{"formula": "bare monoclinic HfO2(001)", "case": "surface Hf atom (bonded to 6 O, and to Cl of the adsorbate; 1.1 Å below the adsorbate-free surface's top heavy atom; one of 2 alike) beside intact adsorbed Si2Cl6, coverage 0.95 per nm²", "xc": "PBEsol ΔSCF on r²SCAN+rVV10 geometries", "remark": "its lab check passed, but had no case like this; the surface is metastable, as it has a lower form; at best metastable, as a reacted form is lower; less sure for a transition metal in a compound", "XPS chemical shift of Hf 4f7/2 from the substrate component [eV]": 0.21}